Calculated properties

ωB97M-V/SMD//B3LYP-D4 gives the cleavage of the silicon–chlorine bond by aqueous F⁻ on a halogen-etched silicon surface modeled as a Si(SiH3)3–Cl cluster (explicit solvation by 3 further H2O, 1 mol dm⁻³ etchant, by an associative mechanism) (remark: this method missed its lab check; rough, as its top isn't a saddle) a gas-phase electronic energy term in the Gibbs free energy barrier ΔG‡ at 25 °C of 131.8 kJ/mol, an implicit solvation contribution to the free energy barrier at 25 °C of -77.2 kJ/mol, a zero-point energy contribution to the Gibbs free energy of activation at 25 °C of -4.3 kJ/mol, a thermal enthalpy part of the Gibbs energy barrier at 25 °C of 1.2 kJ/mol and an entropy term (-TΔS) of the free energy barrier at 25 °C of -5.2 kJ/mol.
r2SCAN gives an O atom (bonded to 3 In at 2.13 to 2.16 Å) in low-density amorphous InGaZnO4 (5.24 g/cm³) (sample 2, generated by quenching, no defect introduced) (remark: such values missed their lab check; a learned potential made the glass) a ¹⁷O quadrupole coupling constant (C_Q) of 1.96 MHz and a quadrupolar asymmetry of 0.15.
r²SCAN+rVV10 on rev-vdW-DF2 geometries predicts that an ordered monolayer of the thiol C8H18S (R-SH → RS* + ½ H2, R = octyl) on bare Cu(100) (3.94 molecules per nm², 1 per cell) (remark: not checked against measurements) has a substrate workfunction (WF) before SAM deposition of 4.66 eV.
r²SCAN+rVV10 predicts that RuO4 on p(2×2)-O/Ru(0001), 0.25 ML O in hcp hollows (molecular adsorbate, areal density 0.99 nm⁻²) (remark: partly dissociated, with a bond stretched by over 18%; at best metastable, as a reacted form is lower in r2SCAN+rVV10) has a min. d(O–Ru), adsorbate O to surface Ru of 2.08 Å and a largest change in Ru–O bond distance upon adsorption of 0.307 Å.
ωB97M-V/SMD//B3LYP-D4 gives the aqueous oxidation of the Ge-Ge bond of Ge(GeH3)2(OH)-GeH3 (a cluster model of germanium) by H2O2 (3 further explicit waters, etchant at 1 mol/L, one-step oxidation) (remark: this method missed its lab check; probably too high, as this functional overestimates saddles with a long O-O bond) a Gibbs energy of the transition state relative to the separated reactants (2 Ge-O bonds form, Ge-Ge breaks, O-O breaks and 2 H transfers, 25 °C) of 160.2 kJ/mol.
DD-RSH-CAM gives substitutional Er in C (carbon) (space group Fd-3m, cubic) a nearest-neighbour Er–C distance, charge state -1 of 1.94 Å and an off-center distance of the Er dopant, charge state -1 of 0.10 Å.
HSE06 on r²SCAN geometries gives an O atom (bonded to 1 In and 3 Zn at 1.88 to 2.21 Å) in amorphous oxide of In and Zn in the atomic ratio 1:3 (sample 3, generated by quenching, no defect introduced) (remark: such values missed their lab check; a learned potential made the glass) a ¹⁷O quadrupole coupling constant (C_Q) of -2.95 MHz.
LAK gives PtBaAs2 (space group #63) (structure optimized with r2SCAN, axes chosen so that b > a > c) an areal ballistic conductance for transport normal to the (001) plane of 0.389 ×10¹⁵ S/m², an areal ballistic conductance for transport normal to the (100) plane of 0.346 ×10¹⁵ S/m², an areal ballistic conductance for transport normal to the (010) plane of 0.173 ×10¹⁵ S/m², an areal ballistic conductance for transport normal to the (110) plane of 0.339 ×10¹⁵ S/m², an areal ballistic conductance for transport normal to the (101) plane of 0.396 ×10¹⁵ S/m² and an areal ballistic conductance for transport normal to the (011) plane of 0.382 ×10¹⁵ S/m².
CCSD(T)//ωB97X-D3(BJ) predicts that the gas-phase dissociative ionization e⁻ + AsH2(OtBu) → AsH2 + OtBu⁺ (rearranged) + 2 e⁻ (remark: not checked against measurements) has a 0 K thermochemical limit for the reaction of 8.79 eV.
ωB97X-D3(BJ) gives the gas-phase abstraction Ru(dmpd)2 + CH3 → Ru(CH3C(CH2)CHC(CH2)CH2)(dmpd) + CH4 (dmpd: 2,4-dimethylpentadienyl) a r(C–H) of the reacting bond in the first reactant of 1.10 Å, a first-reactant Mayer bond order for the C–H bond that undergoes reaction of 0.95, a Ru partial charge in the first reactant (Hirshfeld scheme) of 0.38 e and a Hirshfeld (stockholder) charge on the carbon atom at the site of reaction in the first reactant of -0.11 e.
HSE06 predicts that a regular Al-O bond near the interface of amorphous Al2O3 on amorphous InGaZn4O7 (0.9 Å into the amorphous Al2O3 from interface 1, total charge 0, reaction: Al-O + H2 → Al-H + H-O) (remark: one path at one site in one model; not checked against measurements) has an activation energy of the reverse reaction of 0.45 eV.
scalar-relativistic PBE0 gives an isolated neutral Sc–Kr atom pair (state: lowest found, energy reference: free atoms) (remark: not checked against measurements) a potential energy of interaction with the atoms 2 Å apart of 3.668 eV, a potential energy of interaction with the atoms 2.2 Å apart of 1.830 eV, a potential energy of interaction with the atoms 2.4 Å apart of 0.968 eV, a potential energy of interaction with the atoms 2.6 Å apart of 0.561 eV, a potential energy of interaction with the atoms 2.8 Å apart of 0.353 eV and a potential energy of interaction with the atoms 3 Å apart of 0.232 eV.
PBEsol gives the tetragonal (P42/nmc) phase of ZrO2 doped with Ca on 3.12% of cation sites, with 1.56% of the O sites vacant for charge compensation (polar-phase (001) in-plane lattice, ε_∥ = 0%, this phase in its lowest-energy epitaxial orientation, single quasirandom Zr31CaO63 supercell) (remark: not checked against measurements) an average ion-clamped dielectric constant ε_∞ of 5.47.
RPBE predicts that a substitutional S impurity at the Al site (S_Al) in B2 AlRu (space group #221) (remark: not checked against measurements) has a defect relaxation volume of -2.5 Å3, a biaxial strain coefficient of the formation energy, (001) plane, tensile strain positive of 33 meV/% and a slope of defect formation energy vs. axial tensile strain, uniaxial stress in the [100] direction of 11 meV/%.
ωB97M-V/SMD//B3LYP-D4 predicts that water attack on cluster-modeled InP (In(OH)2(H2O)-PH2) with In-P bond rupture in aqueous solution (microsolvated by 4 additional waters, hydrolysis in pure water) (remark: this method missed its lab check; rough, as its top isn't a saddle; the metal has fewer neighbors than in many solids, so may react far more easily than its film; the metal may hold too few waters; ωB97M-V's barriers on metals are below measured ones) has a gas-phase electronic energy term in the Gibbs free energy barrier ΔG‡ at 25 °C of 217.6 kJ/mol, an implicit solvation contribution to the free energy barrier at 25 °C of -86.4 kJ/mol, a zero-point energy contribution to the Gibbs free energy of activation at 25 °C of -16.3 kJ/mol, a thermal enthalpy part of the Gibbs energy barrier at 25 °C of 4.6 kJ/mol and an entropy term (-TΔS) of the free energy barrier at 25 °C of -11.5 kJ/mol.
optB88-vdW//r²SCAN+rVV10 predicts that the reaction O-[C5H13O2Si]* + MoOCl4 → O-MoOCl3* + [C5H13O2Si]Cl at a full inhibitor layer of trimethoxy(propyl)silane (bound by Si(nPr)(OMe)3 + H* → SiC5H13O2* + CH4O; 2.8 per nm²) on amorphous SiO2 with 4.1×10¹⁴ OH/cm² (1.45 nm² supercell) (remark: not checked against measurements; one patch of a glass that a learned potential made; the slab has a lower form) has a TS energy relative to separated reactants of 1.29 eV, an activation barrier from the adsorbed state of 1.95 eV, an energy change of reaction from isolated reactants to adsorbed products of 0.09 eV and a reaction energy from the separated reactants to the separated products of 1.11 eV.